NaYS2 in R-3m; r2SCAN meta-GGA; conduction-band density of states effective mass 1.446 m0; minimum directional electron effective mass 0.517 m0; heaviest principal electron mass 0.74 m0; interband spacing to the next-higher band at the electron band edge 3.06 eV; hole density-of-states effective mass 2.258 m0; hole effective mass in the lightest direction 0.92 m0
lanthanum copper oxyselenide in P4/nmm, no. 129; r2SCAN meta-GGA; conduction-band density of states effective mass 0.828 m0; minimum directional electron effective mass 0.432 m0; heaviest principal electron mass 3.637 m0; interband spacing to the next-higher band at the electron band edge 0.22 eV; hole density-of-states effective mass 2.009 m0; hole effective mass in the lightest direction 0.637 m0 [observed: LaCuOSe (P4/nmm): hole mass = 1.6 m_e (1.7e+21 carriers per cm³, 298 K, Mg-doped, degenerate p-type, epitaxial film, free-carrier absorption)]
BaGa2Te4 in I-4; r2SCAN+rVV10; conduction-band density of states effective mass 1.44 m0; minimum directional electron effective mass 0.78 m0; heaviest principal electron mass 1.81 m0; interband spacing to the next-higher band at the electron band edge 0.16 eV; hole density-of-states effective mass 2.01 m0; hole effective mass in the lightest direction 0.74 m0
indium(II) selenide in Pnnm, no. 58; r2SCAN+rVV10; conduction-band density of states effective mass 0.41 m0; minimum directional electron effective mass 0.11 m0; heaviest principal electron mass 0.44 m0; interband spacing to the next-higher band at the electron band edge 1.24 eV; hole density-of-states effective mass 0.62 m0; hole effective mass in the lightest direction 0.26 m0 [observed: InSe (phase not stated): electron mass = 0.143 m_e; InSe (γ, R3m): hole mass = 0.17 m_e (along c, photoluminescence)]
InSCl in P21/m; r2SCAN+rVV10; conduction-band density of states effective mass 0.31 m0; minimum directional electron effective mass 0.29 m0; heaviest principal electron mass 0.40 m0; interband spacing to the next-higher band at the electron band edge 0.49 eV; hole density-of-states effective mass 1.76 m0; hole effective mass in the lightest direction 0.81 m0
NaCrTe2 in P-3m1; r2SCAN+rVV10; conduction-band density of states effective mass 5.04 m0; minimum directional electron effective mass 0.61 m0; interband spacing to the next-higher band at the electron band edge 0.59 eV; hole density-of-states effective mass 1.94 m0; hole effective mass in the lightest direction 0.55 m0; energy separation between the highest and second-highest valence bands at the VBM k-point 0.00 eV
LiMnAs in P4/nmm; r2SCAN+rVV10; conduction-band density of states effective mass 5.39 m0; minimum directional electron effective mass 1.58 m0; heaviest principal electron mass 4.55 m0; interband spacing to the next-higher band at the electron band edge 0.00 eV; hole density-of-states effective mass 2.44 m0; hole effective mass in the lightest direction 0.61 m0
Li2MnN2 in P-3m1, no. 164; r2SCAN meta-GGA; conduction-band density of states effective mass 3.90 m0; minimum directional electron effective mass 0.83 m0; heaviest principal electron mass 12.63 m0; interband spacing to the next-higher band at the electron band edge 1.17 eV; hole density-of-states effective mass 9.82 m0; hole effective mass in the lightest direction 3.08 m0
MgHgSe2 in I-42d; r2SCAN+rVV10; conduction-band density of states effective mass 0.14 m0; minimum directional electron effective mass 0.14 m0; heaviest principal electron mass 0.15 m0; interband spacing to the next-higher band at the electron band edge 2.04 eV; hole density-of-states effective mass 1.64 m0; hole effective mass in the lightest direction 0.97 m0
calcium zirconium borate in R-3, no. 148; r2SCAN meta-GGA; conduction-band density of states effective mass 4.41 m0; minimum directional electron effective mass 1.86 m0; heaviest principal electron mass 3.41 m0; interband spacing to the next-higher band at the electron band edge 0.49 eV; hole density-of-states effective mass 5.09 m0; hole effective mass in the lightest direction 1.84 m0
CuHS in P-3m1; r2SCAN+D4; conduction-band density of states effective mass 0.26 m0; smallest splitting between the lowest and next conduction bands near the conduction band minimum 1.74 eV; minimum directional electron effective mass 0.20 m0; heaviest principal electron mass 0.64 m0; interband spacing to the next-higher band at the electron band edge 1.75 eV; hole density-of-states effective mass 1.56 m0
Hg5As2I4 in I-4; r2SCAN+rVV10; conduction-band density of states effective mass 0.13 m0; minimum directional electron effective mass 0.14 m0; heaviest principal electron mass 0.14 m0; interband spacing to the next-higher band at the electron band edge 1.82 eV; hole density-of-states effective mass 2.82 m0; hole effective mass in the lightest direction 1.46 m0